Simulation summary

Within r2SCAN, a neutral O vacancy in SrIrO3 in Cmcm is found to have a change in total supercell magnetisation on introducing a vacancy of 0.51 μB.
A neutral vacant copper site in Cu₂GaAlSe₄ in I4̄ was studied in r2SCAN, where its change in total supercell magnetisation on introducing a vacancy equals 0.00 μB.
A neutral O vacancy in LaBO3 in Pnma was studied in HSE06, where its change in total supercell magnetisation on introducing a vacancy equals 0.00 μB.
Within r2SCAN+rVV10, a neutral vacant indium site in ScInS₃ in Cmc2₁ is found to have a change in total supercell magnetisation on introducing a vacancy of 1 μB.
Within r2SCAN, a neutral vacant nitrogen site in orthorhombic zinc silicon nitride is found to have a change in total supercell magnetisation on introducing a vacancy of 1 μB.
A neutral vacant oxygen site in Cs₂ZrGe₃O₉ in P6₃/m was studied in r2SCAN, where its change in total supercell magnetisation on introducing a vacancy equals 0.00 μB.
A neutral vacant oxygen site in LuBiO₃ in R3c was studied in r2SCAN, where its change in total supercell magnetisation on introducing a vacancy equals 0.00 μB.
Within r2SCAN+U, a neutral vacant oxygen site in CaNi₂Fe(PO₄)₃ in Imma is found to have a change in total supercell magnetisation on introducing a vacancy of 2 μB.
A neutral vacant manganese site in Nb₂MnFe₃ in P6₃/mmc was studied in r2SCAN, where its change in total supercell magnetisation on introducing a vacancy equals -1.92 μB.
A neutral Bi vacancy in NaSrBi2 in P4/mmm was studied in r2SCAN+rVV10, where its change in total supercell magnetisation on introducing a vacancy equals 0.00 μB.
Within r2SCAN, a neutral vacant oxygen site in tantalum dioxide (TaO₂) in P2₁/c is found to have a change in total supercell magnetisation on introducing a vacancy of 0.00 μB.
Within r2SCAN, a neutral vacant tantalum site in TaRu₃ in P6̄m2 is found to have a change in total supercell magnetisation on introducing a vacancy of 0.00 μB.
A neutral vacant indium site in MgInCrSe₄ in Imma was studied in r2SCAN, where its change in total supercell magnetisation on introducing a vacancy equals 0.52 μB.
A neutral vacant oxygen site in brannerite-type manganese metavanadate in C2/m was studied in r2SCAN+U, where its change in total supercell magnetisation on introducing a vacancy equals 2 μB.
Within r2SCAN, a neutral vacant zinc site in ZnGa₂GeN₄ in I4̄2m is found to have a change in total supercell magnetisation on introducing a vacancy of 2 μB.
Within r2SCAN, a neutral vacant oxygen site in Ca₂PtTiO₆ in P2₁/c is found to have a change in total supercell magnetisation on introducing a vacancy of 0.00 μB.
Within r2SCAN, a neutral Ir vacancy in fcc Ir in Fm-3m is found to have a change in total supercell magnetisation on introducing a vacancy of 0.00 μB.
Within r2SCAN+rVV10, a neutral vacant silver site in Ag₂CuSbSe₄ in I4̄2m is found to have a change in total supercell magnetisation on introducing a vacancy of 0.00 μB.
Within r2SCAN, a neutral Ag vacancy in Ag2SnSe3 in Cmc21 is found to have a change in total supercell magnetisation on introducing a vacancy of 0.00 μB.
Within r2SCAN, a neutral vacant nitrogen site in Sr₂Ca₂In₂N in I4₁/amd is found to have a change in total supercell magnetisation on introducing a vacancy of 0.00 μB.
A neutral Pt vacancy in MnPt4Cu3 in I4/mmm was studied in r2SCAN, where its change in total supercell magnetisation on introducing a vacancy equals 0.01 μB.
A neutral vacant nickel site in NiGaSn in Cmce was studied in r2SCAN, where its change in total supercell magnetisation on introducing a vacancy equals 0.00 μB.
Within HSE06+D3, a neutral vacant sulfur site in AgIn₃As₂S₂ in P4̄m2 is found to have a change in total supercell magnetisation on introducing a vacancy of 0.00 μB.
Within r2SCAN, a neutral N vacancy in HfVN2 in P63/mmc is found to have a change in total supercell magnetisation on introducing a vacancy of 0.78 μB.